HSE06-D3(BJ)//r2SCAN+rVV10 gives the reaction Ge-H* + MoCl5 → Ge-MoCl4* + HCl at a full inhibitor layer of (dimethylamino)trimethylsilane (bound by SiMe3(NMe2) + H* → SiC3H9* + C2H7N; 3.3 per nm²), less one molecule per cell, on Si0.5Ge0.5(100), with OH on each dimer's Si and H on its Ge, on alternate sides of the row (1.22 nm² cell) (remark: not checked against measurements; an electron may have moved between the precursor and the surface; from a constrained structure, not a true saddle; one random arrangement of the alloy) a transition-state energy (relative to the separated reactants) of 0.47 eV and a shift of the transition-state energy by the inhibitor (inhibited less uninhibited surface, each at its best site) of 1.46 eV.